Simulation summary

Task: estimate the GGA-PBEsol result for FeTi$_2$Si$_2$ in P4/mbm.
Answer: net magnetization 0.17 μ_B/atom

Task: estimate the LAK result for MnNi$_6$Ga in P4/mmm (-1.6% uniaxial strain along [001]).
Answer: theoretical band gap 0.00 eV